First-principles data

We ran r²SCAN on Zr4AlC2Bi [P-6m2, No. 187] and found that its Bi 6s electron count per atom (filled states) is 1.7, its occupied Bi 6s band centre relative to E_F is -11.82 eV, its Bi 6p electron count per atom (filled states) is 3.4 and its occupied Bi 6p band centre relative to E_F is -3.72 eV. When PdS2O6F2 [P-3, No. 147] is calculated with r²SCAN+rVV10, the F 2p electron count per atom (filled states) is 5.4 and the centre of gravity of the occupied F 2p states with respect to the top of the valence band is -5.87 eV. When La2Ti3O9 [P-1] is calculated with r²SCAN, the La 5d electron count per atom (filled states) is 1.1, the centre of gravity of the occupied La 5d states with respect to the top of the valence band is -2.29 eV, the La 4f electron count per atom (filled states) is 0.2, the centre of gravity of the occupied La 4f states with respect to the top of the valence band is -1.30 eV, the Ti 3d electron count per atom (filled states) is 2.0 and the centre of gravity of the occupied Ti 3d states with respect to the top of the valence band is -2.75 eV. When LaCo2Al9 [P6/mmm] is calculated with r²SCAN, the La 5d electron count per atom (filled states) is 2.0, the occupied La 5d band centre relative to E_F is -2.69 eV, the La 4f electron count per atom (filled states) is 0.2, the occupied La 4f band centre relative to E_F is -1.55 eV, the Co 3d electron count per atom (filled states) is 8.1 and the occupied Co 3d band centre relative to E_F is -2.53 eV. When Y6RhGa2 [P-62m, No. 189] is calculated with r²SCAN, the Ga 4p electron count per atom (filled states) is 2.6 and the occupied Ga 4p band centre relative to E_F is -1.42 eV. We ran r²SCAN on PbP6N12H4 [Fmm2, No. 42] and found that its N 2p electron count per atom (filled states) is 4.3, its centre of gravity of the occupied N 2p states with respect to the top of the valence band is -4.15 eV, its H 1s electron count per atom (filled states) is 0.4 and its centre of gravity of the occupied H 1s states with respect to the top of the valence band is -7.83 eV. We ran r²SCAN on ScMg2Rh [P4mm, No. 99] and found that its Sc 3d electron count per atom (filled states) is 1.9, its occupied Sc 3d band centre relative to E_F is -1.97 eV, its Rh 4d electron count per atom (filled states) is 8.6 and its occupied Rh 4d band centre relative to E_F is -2.65 eV. We ran r²SCAN on Y3CuGa12 [P4/mmm, No. 123] and found that its Y 4d electron count per atom (filled states) is 2.4, its occupied Y 4d band centre relative to E_F is -2.64 eV, its Cu 3d electron count per atom (filled states) is 9.7, its occupied Cu 3d band centre relative to E_F is -3.40 eV, its Ga 4s electron count per atom (filled states) is 1.1 and its occupied Ga 4s band centre relative to E_F is -6.04 eV. When Sr2RhPd3In4 [P-4m2, No. 115] is calculated with r²SCAN, the Rh 4d electron count per atom (filled states) is 8.6, the occupied Rh 4d band centre relative to E_F is -2.00 eV, the Pd 4d electron count per atom (filled states) is 9.4, the occupied Pd 4d band centre relative to E_F is -3.14 eV, the In 5s electron count per atom (filled states) is 1.3 and the occupied In 5s band centre relative to E_F is -5.72 eV. When Y3PSe2 [Immm] is calculated with r²SCAN, the Y 4d electron count per atom (filled states) is 2.1, the P 3p electron count per atom (filled states) is 3.9, the occupied P 3p band centre relative to E_F is -3.56 eV, the Se 4p electron count per atom (filled states) is 4.6 and the occupied Se 4p band centre relative to E_F is -5.01 eV. When Tl3AcSc2Se6 [C2/m, No. 12] is calculated with r²SCAN+rVV10, the Tl 6s electron count per atom (filled states) is 1.9, the centre of gravity of the occupied Tl 6s states with respect to the top of the valence band is -5.08 eV, the Tl 6p electron count per atom (filled states) is 1.0, the Sc 3d electron count per atom (filled states) is 1.6, the Ac 6d electron count per atom (filled states) is 1.9 and the Ac 5f electron count per atom (filled states) is 0.4. We ran r²SCAN on CaLaPtGa [Amm2, No. 38] and found that its Ga 4s electron count per atom (filled states) is 1.4, its occupied Ga 4s band centre relative to E_F is -6.20 eV, its Ga 4p electron count per atom (filled states) is 2.5 and its occupied Ga 4p band centre relative to E_F is -1.89 eV. We ran r²SCAN+rVV10 on LaCuPCl [R-3m, No. 166] and found that its La 5d electron count per atom (filled states) is 1.9, its La 4f electron count per atom (filled states) is 0.2, its centre of gravity of the occupied La 4f states with respect to the top of the valence band is -2.19 eV, its Cu 3d electron count per atom (filled states) is 9.7, its centre of gravity of the occupied Cu 3d states with respect to the top of the valence band is -2.55 eV and its P 3p electron count per atom (filled states) is 4.0. We ran r²SCAN on GdTa3O9 [P2_1/m, No. 11] and found that its O 2p electron count per atom (filled states) is 4.9 and its centre of gravity of the occupied O 2p states with respect to the top of the valence band is -2.17 eV. When Mg2Ir5SiB2 [P4/mbm] is calculated with r²SCAN, the Ir 5d electron count per atom (filled states) is 8.1, the occupied Ir 5d band centre relative to E_F is -3.70 eV, the Si 3p electron count per atom (filled states) is 2.9, the occupied Si 3p band centre relative to E_F is -5.42 eV, the B 2p electron count per atom (filled states) is 2.7 and the occupied B 2p band centre relative to E_F is -5.63 eV. When Y2Rh3Ir3B4 [P2/m] is calculated with r²SCAN, the B 2p electron count per atom (filled states) is 2.5 and the occupied B 2p band centre relative to E_F is -4.68 eV. We ran r²SCAN on Cs4BaCa3F12 [Im-3m, No. 229] and found that its Cs 5p electron count per atom (filled states) is 5.9, its centre of gravity of the occupied Cs 5p states with respect to the top of the valence band is -4.75 eV, its Ba 5p electron count per atom (filled states) is 5.9, its centre of gravity of the occupied Ba 5p states with respect to the top of the valence band is -8.18 eV, its F 2p electron count per atom (filled states) is 5.8 and its centre of gravity of the occupied F 2p states with respect to the top of the valence band is -0.67 eV. When SrCaRh4 [F-43m] is calculated with r²SCAN, the Rh 4d electron count per atom (filled states) is 8.5 and the occupied Rh 4d band centre relative to E_F is -2.03 eV. We ran r²SCAN on K2Zn3S4 [Ibam, No. 72] and found that its K 3p electron count per atom (filled states) is 6.0, its centre of gravity of the occupied K 3p states with respect to the top of the valence band is -13.32 eV, its Zn 3d electron count per atom (filled states) is 10, its centre of gravity of the occupied Zn 3d states with respect to the top of the valence band is -5.92 eV, its S 3p electron count per atom (filled states) is 5.3 and its centre of gravity of the occupied S 3p states with respect to the top of the valence band is -1.85 eV. When V4Zn5 [I4/mmm, No. 139] is calculated with r²SCAN, the V 3d electron count per atom (filled states) is 4.1, the occupied V 3d band centre relative to E_F is -1.45 eV, the Zn 3d electron count per atom (filled states) is 10 and the occupied Zn 3d band centre relative to E_F is -7.40 eV. We ran r²SCAN on Ti5Ru4Zn [P4/mmm, No. 123] and found that its Ti 3d electron count per atom (filled states) is 2.8, its occupied Ti 3d band centre relative to E_F is -2.44 eV, its Ru 4d electron count per atom (filled states) is 7.4, its occupied Ru 4d band centre relative to E_F is -3.01 eV, its Zn 3d electron count per atom (filled states) is 9.9 and its occupied Zn 3d band centre relative to E_F is -7.32 eV. When MgSO3 [P2_1/c, No. 14] is calculated with r²SCAN, the S 3p electron count per atom (filled states) is 2.1, the centre of gravity of the occupied S 3p states with respect to the top of the valence band is -5.26 eV, the O 2p electron count per atom (filled states) is 5.0 and the centre of gravity of the occupied O 2p states with respect to the top of the valence band is -3.68 eV. When CsLaO2 [P6_3/mmc, No. 194] is calculated with r²SCAN, the O 2p electron count per atom (filled states) is 4.9 and the centre of gravity of the occupied O 2p states with respect to the top of the valence band is -0.85 eV. When RbBaCoH6 [F-43m, No. 216] is calculated with r²SCAN, the Rb 4p electron count per atom (filled states) is 6.0, the centre of gravity of the occupied Rb 4p states with respect to the top of the valence band is -10.14 eV, the Ba 5p electron count per atom (filled states) is 6.0, the centre of gravity of the occupied Ba 5p states with respect to the top of the valence band is -12.39 eV, the Co 3d electron count per atom (filled states) is 7.9 and the centre of gravity of the occupied Co 3d states with respect to the top of the valence band is -0.62 eV. We ran r²SCAN on Tl3Mn2PaS6 [C2/m, No. 12] and found that its Pa 5f electron count per atom (filled states) is 1.7, its centre of gravity of the occupied Pa 5f states with respect to the top of the valence band is -1.59 eV, its S 3p electron count per atom (filled states) is 4.7 and its centre of gravity of the occupied S 3p states with respect to the top of the valence band is -2.55 eV. We ran r²SCAN+U on YCrSnO6 [Cc, No. 9] and found that its Y 4d electron count per atom (filled states) is 1.0, its centre of gravity of the occupied Y 4d states with respect to the top of the valence band is -2.99 eV, its Cr 3d electron count per atom (filled states) is 3.8, its centre of gravity of the occupied Cr 3d states with respect to the top of the valence band is -3.65 eV, its Sn 5s electron count per atom (filled states) is 0.6 and its centre of gravity of the occupied Sn 5s states with respect to the top of the valence band is -6.23 eV. We ran r²SCAN on Y4ScIn5 [P4/mmm, No. 123] and found that its In 5p electron count per atom (filled states) is 2.2 and its occupied In 5p band centre relative to E_F is -2.38 eV. When Li2CaNpF8 [C2] is calculated with r²SCAN+U, the Np 6d electron count per atom (filled states) is 1.2, the centre of gravity of the occupied Np 6d states with respect to the top of the valence band is -4.42 eV, the Np 5f electron count per atom (filled states) is 3.5, the centre of gravity of the occupied Np 5f states with respect to the top of the valence band is -0.77 eV, the F 2p electron count per atom (filled states) is 5.6 and the centre of gravity of the occupied F 2p states with respect to the top of the valence band is -3.33 eV. We ran r²SCAN+rVV10 on CaAg2Te2 [P-3m1, No. 164] and found that its Ag 4d electron count per atom (filled states) is 9.9, its centre of gravity of the occupied Ag 4d states with respect to the top of the valence band is -4.09 eV, its Te 5s electron count per atom (filled states) is 1.8, its centre of gravity of the occupied Te 5s states with respect to the top of the valence band is -11.22 eV, its Te 5p electron count per atom (filled states) is 5.1 and its centre of gravity of the occupied Te 5p states with respect to the top of the valence band is -2.62 eV. We ran r²SCAN on La2Ir4Sn3Ge [P-4m2, No. 115] and found that its Ge 4p electron count per atom (filled states) is 2.7 and its occupied Ge 4p band centre relative to E_F is -3.43 eV. We ran r²SCAN on Cu2IrIn [P4/mmm, No. 123] and found that its Cu 3d electron count per atom (filled states) is 9.7, its occupied Cu 3d band centre relative to E_F is -3.00 eV, its Ir 5d electron count per atom (filled states) is 8.3, its occupied Ir 5d band centre relative to E_F is -2.47 eV, its In 5s electron count per atom (filled states) is 1.2 and its occupied In 5s band centre relative to E_F is -6.77 eV. We ran r²SCAN on ThRh2Ga [P6_3/mmc, No. 194] and found that its Ga 4s electron count per atom (filled states) is 1.2, its occupied Ga 4s band centre relative to E_F is -6.93 eV, its Ga 4p electron count per atom (filled states) is 2.0 and its occupied Ga 4p band centre relative to E_F is -3.14 eV.